Simulation summary

We ran LDA on zinc-blende Si$_{0.5}$Ge$_{0.5}$ and found that its volume is 21.1 A^3/atom.
When the (110) surface plane of PtCu (space group P4mm) (3.9 Å thick) is calculated with LDA (remark: doubtful), the mean density of states in a window of roughly ±0.2 eV centred on E$_F$ is 1.002 states/eV per atom.
When InSe (space group R3m) is calculated with PBE0@PBE, the computed minimum direct band gap is 1.481 eV. Experiment gives it a smallest direct gap of 1.35 eV (rhombohedral).
When a neutral $\mathrm{V_{W}}$ center in WMo$_2$Si$_6$ (space group C222) (vs. pure elements, 36 atoms/cell) is calculated with r²SCAN, the formation enthalpy is 2.72 eV.
We ran r²SCAN on a neutral $\mathrm{Ru_{Sb}}$ center in marcasite-type RuSb$_2$ (space group Pnnm) (Sb-rich limit, 24-atom supercell) and found that its formation enthalpy is 4.36 eV.
When a $\mathrm{Hf_{Zr}}$ center in ordered Zr$_{0.5}$Ti$_{0.5}$N (space group R-3m) (on 1 of 7 sublattice sites) is calculated with RPBE, the mean density of states in a window of roughly ±0.4 eV centred on E$_F$ is 0.386 states/eV per atom.
When an ultrathin sheet of NbSn$_2$S$_4$Se$_2$ (space group Cm) (2 ML) is calculated with PBE+D3(BJ), the cleavage energy is 0.38 J/m².
We ran PBE+rVV10L on the (001) surface plane of C49 ZrSi$_2$ (9.1 Å thick) and found that its computed VBM–CBM gap is 0.00 eV. As measured, bulk ZrSi2 (Cmcm) has a band gap of 0 eV (metallic, no gap).
We ran PBE on the (100) surface plane of HfW (space group Cmmm) (10.0 Å thick) and found that its ⟨d$_{NN}$⟩ is 2.770 Å, its distance between the top and bottom atomic planes of the slab is 8.352 Å and its minimum distance between any two atoms is 2.668 Å.
When the (100) surface of InGa2P2Sb (space group I-4m2) (6.2 Å film) is calculated with PBEsol, the surface energy σ is 0.69 J/m².
We ran revPBE on the (11-20) surface plane of MgHgZn$_2$S$_4$ (space group P3m1) (9.8 Å thick) and found that its computed minimum direct band gap is 1.950 eV.
When the (100) surface plane of CoNi$_2$Si$_6$ (space group Immm) (3.8 Å thick) is calculated with PBEsol (remark: doubtful), the mean density of states in a window of roughly ±0.2 eV centred on E$_F$ is 0.336 states/eV per atom.
We ran PBE0@PBE on Ta$_2$O$_5$ (space group Cmmm) and found that its computed largest gap near E$_F$ is 4.645 eV and its computed electronic gap between occupied and empty levels is 4.645 eV. As measured, Ta2O5 (orthorhombic) has a band gap of 4.1 eV.
When the (010) surface plane of GeSi$_2$N$_4$ (space group P2$_1$/m) (7.4 Å thick) is calculated with HSE06@PBE, the IP is 6.71 eV.
When NaGe$_5$ (space group P-42$_1$m) is calculated with WC, the mean density of states in a window of roughly ±0.4 eV centred on E$_F$ is 0.210 states/eV per atom.
When a (001)-oriented slab of Fe (thickness ≈ 14 Å, Cu substituted for the outermost Fe) is calculated with PBEsol (remark: doubtful), the ⟨d$_{NN}$⟩ is 2.406 Å, the vertical height h between the lowest and highest atoms is 12.49 Å and the first-neighbor distance from a substitutional site to the film's host atoms is 2.507 Å.
When a $\mathrm{Al_{Si}}$ center in NbSiC$_2$ (space group P6$_3$mc) (on 1 of 8 sublattice sites) is calculated with MACE-MPA-0 (machine-learned potential), the substitutional energy is 0.03 eV.
When a (001)-oriented slab of CuAuSn (thickness ≈ 13 Å, Sb substituted for the outermost Sn) is calculated with PBE, the WF is 4.72 eV.
When a neutral $\mathrm{V_{Ti}}$ center in Li$_5$TiP$_3$ (space group P-1) (vs. pure elements, 36 atoms/cell) is calculated with PBE (remark: doubtful: it includes the strain energy of another functional's geometry), the formation enthalpy is 5.82 eV.
When Se substituting for Br in a sheet of Hf2N2IBr (1 in 4) is calculated with revPBE (remark: doubtful), the WF is 6.11 eV.
We ran PBE on CsCl-type PdMn and found that its net magnetization is 2.20 μB/atom.
We ran PBE+D3(BJ) on a neutral Al vacancy (4-fold site) in GaAl2B3N6 (space group Cm) (36-atom cell) (remark: doubtful: the moment doesn't fit the electron count, so bands are partly filled on this k-mesh) and found that its net spin magnetisation per cell is 1.69 μB and its max. atomic spin moment m$_s$ is 0.489 μB.
We ran LDA on In$_3$AlGa$_2$P$_5$As (space group P1) and found that its computed VBM–CBM gap is 0.64 eV.
When Sn$_2$Pb$_2$Ge$_4$SeS$_7$ (space group Cm) is calculated with rVV10, the harmonic mean of the directional hole effective masses is 0.690 m0 and the enthalpy of mixing ΔH$_{mix}$ from the Pm end members SnPbGe$_2$Se$_4$ and SnPbGe$_2$S$_4$ is 7.744 meV per atom.